Simulation summary

Q: What does vdW-DF-cx give for trigonal Na<sub>2</sub>ZrN<sub>2</sub> (P-3m1)?
A: The magnetic moment is 0.00 μ_B/atom.

Q: What does r2SCAN+U give for rhombohedral K<sub>2</sub>Mn<sub>3</sub>F<sub>12</sub> (R3m)?
A: The mass density is 2.66 g/cm^3 and the energy above the convex hull of competing phases is 130 meV atom⁻¹.

Task: estimate the HSEsol result for trigonal CaMgP<sub>2</sub>Se<sub>6</sub> (P-31c).
Answer: cell volume per atom 25.6 Å^3/atom

Q: What does r2SCAN give for CrRu3Si3Te (R3) (no spin)?
A: The shear modulus is 78 GPa and the tensile modulus is 203 GPa.

Q: What does r2SCAN give for hexagonal MgIn (P-6m2)?
A: The mass density is 4.90 g/cm^3, the energy above the convex hull of competing phases is 53 meV atom⁻¹, the crystal binding energy relative to isolated atoms is 2.14 eV/atom and the D(E<sub>F</sub>) is 0.40 per eV per atom.

Task: estimate the r2SCAN+rVV10 result for orthorhombic RbAgAu<sub>2</sub>Te<sub>2</sub> (Cmme).
Answer: mass density 7.78 g/cm^3 and crystal binding energy relative to isolated atoms 3.15 eV/atom

Task: estimate the r2SCAN+U result for monoclinic Na<sub>4</sub>BiNiO<sub>6</sub> (C2).
Answer: cell volume per atom 11.7 Å^3/atom

Q: What does PBE0 give for orthorhombic NaLa(CO<sub>3</sub>)<sub>2</sub> (Pmc2<sub>1</sub>)?
A: The calculated electronic band gap is 7.37 eV.

Task: estimate the r2SCAN result for tetragonal SrAuGaGe<sub>2</sub> (I4mm).
Answer: cell volume per atom 21.5 Å^3/atom

Task: estimate the PBE result for LiLa2NbO6 (P21/c).
Answer: cell volume per atom 13.2 Å^3/atom

Q: What does r2SCAN give for trigonal cesium hexafluorozirconate (P-3m1)?
A: The calculated electronic band gap is 7.71 eV.

Q: What does r2SCAN+rVV10 give for MoKrI3 (Pmma)?
A: The mass density is 4.90 g/cm^3, the energy above the convex hull of competing phases is 8 meV atom⁻¹ and the crystal binding energy relative to isolated atoms is 2.39 eV/atom.

Q: What does DD-r2SCANH with spin-orbit coupling give for orthorhombic BaSrPtH<sub>6</sub> (Aea2)?
A: The DD-r²SCANH direct–fundamental gap difference E<sub>g</sub>,dir − E<sub>g</sub> is 0.02 eV.

Q: What does HSE06 give for β-tridymite silica (P6<sub>3</sub>/mmc)?
A: The magnetic moment is 0.00 μ_B/atom.

Task: estimate the PBE0 result for K2Mg(CO3)2 (Cm).
Answer: magnetic moment 0.00 μ_B/atom

Q: What does r2SCAN+U give for orthorhombic NaMn<sub>2</sub>ScO<sub>4</sub> (Cmmm)?
A: The maximum local magnetic moment is 4.27 μB, the magnetization is 0.00 T and the min(E<sub>non</sub>-FM) − E<sub>FM</sub> is -49.4 meV per magnetic atom.

Task: estimate the r2SCAN result for CoMnVN3 (Cc).
Answer: maximum local magnetic moment 3.49 μB, magnetization 0.35 T and absolute spin polarisation at the Fermi level 100 %

Task: estimate the PBE result for monoclinic TlCr<sub>5</sub>Te<sub>8</sub> (C2/m).
Answer: maximum local magnetic moment 2.95 μB, magnetization 0.09 T, absolute spin polarisation at the Fermi level 82 % and min(E<sub>non</sub>-FM) − E<sub>FM</sub> -4 meV per magnetic atom

Q: What does r2SCAN give for monoclinic LaNiGa (P2<sub>1</sub>/c)?
A: The mass density is 7.13 g/cm^3, the energy above the convex hull of competing phases is -46 meV atom⁻¹, the crystal binding energy relative to isolated atoms is 4.42 eV/atom and the D(E<sub>F</sub>) is 0.46 per eV per atom.

Task: estimate the r2SCAN result for monoclinic ordered K<sub>0.2</sub>Li<sub>0.8</sub>Br (P2<sub>1</sub>).
Answer: E<sub>f</sub> -1.77 eV/atom

Task: estimate the r2SCAN+U result for triclinic Fe<sub>3</sub>V<sub>2</sub>O<sub>8</sub> (P-1).
Answer: E<sub>f</sub> -1.96 eV/atom

Task: estimate the r2SCAN result for tetragonal ordered Na<sub>2</sub>Hg<sub>0.5</sub>Zn<sub>0.5</sub>In (P-4m2) (no spin).
Answer: mass density 5.32 g/cm^3, crystal binding energy relative to isolated atoms 1.54 eV/atom and D(E<sub>F</sub>) 0.35 per eV per atom

Q: What does r2SCAN give for triclinic Tl<sub>3</sub>Bi<sub>2</sub>Mn<sub>2</sub>Cl<sub>13</sub> (P1)?
A: The calculated E<sub>g</sub> (direct) is 2.73 eV.

Task: estimate the r2SCAN result for hexagonal Ba<sub>3</sub>CdAl<sub>2</sub>Si<sub>3</sub> (P-62m).
Answer: mass density 4.27 g/cm^3, energy above the convex hull of competing phases -5 meV atom⁻¹, crystal binding energy relative to isolated atoms 3.62 eV/atom and D(E<sub>F</sub>) 0.37 per eV per atom